DFT results

Formula  Space group  Case  Theory  Result
Ga3AsN2  I-4m2  -  BEEF-vdW  D(E) averaged from about 0.2 eV below to about 0.2 eV above E_F 0.109 states/eV per atom
NiAs-type titanium arsenide  P6_3/mmc, #194  -  vdW-DF3-opt1  D(E) averaged from about 0.2 eV below to about 0.2 eV above E_F 0.808 states/eV per atom; average Fermi velocity 2.965 10⁵ m/s
SnRhZr6  Pm-3, #200  -  HSE06 hybrid DFT  D(E) averaged from about 0.2 eV below to about 0.2 eV above E_F 0.898 states/eV per atom
TaTi2Sb  P4/mmm, #123  -  TM  D(E) averaged from about 0.2 eV below to about 0.2 eV above E_F 0.713 states/eV per atom; average Fermi velocity 3.462 10⁵ m/s
B2 NiAl  Pm-3m  +4.5% shear strain between [110] and [001]  DFT-LDA  D(E) averaged from about 0.2 eV below to about 0.2 eV above E_F 0.396 states/eV per atom; average Fermi velocity 7.294 10⁵ m/s; strain energy E_s 10.10 meV per atom; σ_shear 6.246 GPa
Al2CuPt  Fm-3m, #225  -  r2SCAN+rVV10  D(E) averaged from about 0.2 eV below to about 0.2 eV above E_F 0.205 states/eV per atom; average Fermi velocity 11.92 10⁵ m/s
Ti2WMoSi4  Pmm2, #25  -  DFT (PBEsol)  D(E) averaged from about 0.2 eV below to about 0.2 eV above E_F 0.431 states/eV per atom; polycrystalline shear modulus in the Voigt-Reuss-Hill approximation 92.90 GPa; polycrystalline Young's modulus (Hill) 237.6 GPa; Poisson's ratio (Hill) 0.279; speed of sound (longitudinal, polycrystalline) 6.598 km/s; transverse elastic wave velocity in the polycrystal 3.654 km/s
NbMnRuIr  F-43m  -  LAK  D(E) averaged from about 0.2 eV below to about 0.2 eV above E_F 0.156 states/eV per atom; average Fermi velocity 5.224 10⁵ m/s; spin polarization near the Fermi level 3.23 %; max. atomic spin moment m_s 3.976 μB
Zr2Al3  P4/m  -  r2SCAN-L  D(E) averaged from about 0.2 eV below to about 0.2 eV above E_F 0.504 states/eV per atom
Ga2Ba  Fd-3m, #227  -  DFT-LDA  D(E) averaged from about 0.2 eV below to about 0.2 eV above E_F 0.599 states/eV per atom
CsF2  I4/mmm, #139  +1.8% shear strain between [110] and [001]  r2SCAN meta-GGA  D(E) averaged from about 0.2 eV below to about 0.2 eV above E_F 0.595 states/eV per atom; average Fermi velocity 3.920 10⁵ m/s; strain energy E_s 0.200 meV per atom; σ_shear 0.166 GPa
Ge2Sn5Si  Cmm2, #35  -  DFT (PBEsol)  D(E) averaged from about 0.2 eV below to about 0.2 eV above E_F 0.117 states/eV per atom
ZnCoRhTi  F-43m, #216  at 20 GPa  r2SCAN meta-GGA  D(E) averaged from about 0.2 eV below to about 0.2 eV above E_F 0.139 states/eV per atom
NiNbBaAs2  I-4m2, #119  -  r2SCAN-L  D(E) averaged from about 0.2 eV below to about 0.2 eV above E_F 0.778 states/eV per atom
AlGa3Ca2  Cm, #8  -  AM05  D(E) averaged from about 0.2 eV below to about 0.2 eV above E_F 0.351 states/eV per atom
Nb4B2SnO  P-6m2, #187  -  r2SCAN meta-GGA  D(E) averaged from about 0.2 eV below to about 0.2 eV above E_F 0.423 states/eV per atom